First-principles data

Q: What does PBEsol on HSE06 geometries give for N incorporated on the O sublattice adjacent to Na incorporated on the Mg sublattice (N_O–Na_Mg) in magnesium monoxide (MgO) (charge +1, spin 1/2, about Cs symmetry, nucleus: Mg with 5 O at 1.92 to 2.17 Å and 1 N at 1.96 Å, 1.96 Å from the atom with the most spin) (remark: this charge is never the stable one; the isotropic part lacks core polarization)?
A: The ²⁵Mg isotropic hyperfine coupling constant is 2.37 MHz and the ²⁵Mg axial hyperfine parameter b (A∥ = a + 2b) is -0.27 MHz.